DFT results

Formula; Functional; Remark; Surface-diffusion hop rate per path, lowest-barrier direction, 25 °C [s⁻¹]; Surface-diffusion hop rate per path, lowest-barrier direction, 100 °C [s⁻¹]; Surface-diffusion hop rate per path, lowest-barrier direction, 250 °C [s⁻¹]
a single Mn adatom on Pt(111) under 1.5% of biaxial tension; transition-state theory on r²SCAN+rVV10 with PBEsol's prefactor; "not checked against measurements; the slab's magnetism may be an artefact"; 8.1e+09; 2.6e+10; 9.8e+10